Computed values

NiSi thermal ALD with an AB sequence of Ni(tmeda)Cl2 and SiH2I2 on Ni/Si-terminated NiSi(010) (axes b < a < c) (doses: 10 Pa for 2 s then 100 Pa for 10 s, with 5 s purges, tmeda: tetramethylethylenediamine) was studied in a mean-field microkinetic model on rev-vdW-DF2 (worse than guessing on published processes) (remark: this model missed its lab check; growth from the precursor alone may be false; the model has no sink for the precursor's carbon, so any that stays limits growth; some by-products' volatility is assumed; saturation is unsure, as dense layers rebuild the surface; by-products leave only because the model's crowding weakens their binding; a dose's limit may be the assumed depth at some temperatures), where its ALD window start temperature (temperature scan 50 to 400 °C) equals 175 °C.
LiNbO3 (LN) [R3c] (structure type LiNbO3, equal biaxial tensile strain parallel to (11-20), stress-free along the normal) was studied in r2SCAN (remark: not checked against measurements; approximate; only a few wavevectors were tested), where its ideal strength (true stress, limited by elastic instability) equals 10.9 GPa and its nominal biaxial strain at the first lattice instability equals 6.1 %.